hexagonal TaVB4 in P6/mmm, #191, on the lattice of ScVB4 by PBEsol+DMFT => largest screened d-shell local moment in the paramagnetic phase 0.356 Bohr magnetons, max. instantaneous d moment 1.833 Bohr magnetons, quasiparticle mass renormalisation 1.245
tetragonal Li4Rh4PbSi3 in I4mm, #107 by PBEsol+DMFT => largest screened d-shell local moment in the paramagnetic phase 0.000 Bohr magnetons, max. instantaneous d moment 1.132 Bohr magnetons, quasiparticle mass renormalisation 1.031
Hf4RhCu in P4/mmm by PBEsol+DMFT => largest screened d-shell local moment in the paramagnetic phase 0.072 Bohr magnetons, max. instantaneous d moment 1.223 Bohr magnetons, quasiparticle mass renormalisation 1.030
orthorhombic Ti2HfN3 in Immm, #71 by PBEsol+DMFT => largest screened d-shell local moment in the paramagnetic phase 0.126 Bohr magnetons, max. instantaneous d moment 1.446 Bohr magnetons, quasiparticle mass renormalisation 1.201
tetragonal RhPd in I4_1/amd, #141 by PBEsol+DMFT => largest screened d-shell local moment in the paramagnetic phase 0.250 Bohr magnetons, max. instantaneous d moment 1.314 Bohr magnetons, quasiparticle mass renormalisation 1.292
rhombohedral Hf2V3Pt in R-3m, #166, -1.5% uniaxial strain along [0001] by PBEsol+DMFT => largest screened d-shell local moment in the paramagnetic phase 0.255 Bohr magnetons, max. instantaneous d moment 1.915 Bohr magnetons, quasiparticle mass renormalisation 1.263
Nb2SO3 in Pm by PBEsol+DMFT => largest screened d-shell local moment in the paramagnetic phase 0.141 Bohr magnetons, max. instantaneous d moment 1.551 Bohr magnetons, quasiparticle mass renormalisation 1.103
tetragonal Nb2CuSn in P4/mmm, #123 by PBEsol+DMFT => largest screened d-shell local moment in the paramagnetic phase 0.082 Bohr magnetons, max. instantaneous d moment 1.729 Bohr magnetons, quasiparticle mass renormalisation 1.096
tetragonal Ir5Ni in P4/mmm, #123 by PBEsol+DMFT => largest screened d-shell local moment in the paramagnetic phase 0.131 Bohr magnetons, max. instantaneous d moment 1.061 Bohr magnetons, quasiparticle mass renormalisation 1.108
trigonal Pt7Ni2 in P-31m, #162, at 5 GPa by PBEsol+DMFT => largest screened d-shell local moment in the paramagnetic phase 0.521 Bohr magnetons, max. instantaneous d moment 1.058 Bohr magnetons, quasiparticle mass renormalisation 1.546
ZrTi2InB in P4/mmm by PBEsol+DMFT => largest screened d-shell local moment in the paramagnetic phase 0.203 Bohr magnetons, max. instantaneous d moment 1.606 Bohr magnetons, quasiparticle mass renormalisation 1.208
cubic Sm2Rh6BC in Fm-3m, #225 by PBEsol+DMFT => largest screened d-shell local moment in the paramagnetic phase 0.073 Bohr magnetons, max. instantaneous d moment 1.232 Bohr magnetons, quasiparticle mass renormalisation 1.160
orthorhombic Mn3Ga2Al in Cmmm, #65 by PBEsol+DMFT => largest screened d-shell local moment in the paramagnetic phase 2.727 Bohr magnetons, max. instantaneous d moment 3.090 Bohr magnetons
tetragonal Sr2Ca2Ru4SiGe3 in I4mm, #107, +2.4% biaxial strain in the (001) plane by PBEsol+DMFT => largest screened d-shell local moment in the paramagnetic phase 0.031 Bohr magnetons, max. instantaneous d moment 1.403 Bohr magnetons, quasiparticle mass renormalisation 1.072
hexagonal TiWS2Te2 in P-6m2, #187 by PBEsol+DMFT => largest screened d-shell local moment in the paramagnetic phase 0.167 Bohr magnetons, max. instantaneous d moment 1.450 Bohr magnetons, quasiparticle mass renormalisation 1.100
monoclinic Pt8NiAg in P2/m, #10 by PBEsol+DMFT => largest screened d-shell local moment in the paramagnetic phase 0.585 Bohr magnetons, max. instantaneous d moment 1.045 Bohr magnetons, quasiparticle mass renormalisation 1.236